First-principles data

Q: What does r2SCAN+rVV10 give for tetragonal ScIBr [I4/m]?
A: The total magnetic moment per atom is 0.0 μ_B/atom.

Q: What does r2SCAN+rVV10 give for Re2O7 [C2/m]?
A: The total magnetic moment per atom is 0.0 μ_B/atom.

Task: estimate the HSE06 result for hexagonal Sr2LuTa3O11 [P63/m].
Answer: total magnetic moment per atom 0.0 μ_B/atom

Task: estimate the r2SCAN result for tetragonal Na6Ge2O7 [P-421m].
Answer: total magnetic moment per atom 0.0 μ_B/atom